r2SCAN meta-GGA run on KNaSr3Sn2 (R3m, rhombohedral) finished: total magnetic moment per atom = 0.0 Bohr magnetons per atom
r2SCAN meta-GGA run on Ni9Ga7 (I4/mmm, tetragonal) finished: G = 64.9 GPa, E = 174 GPa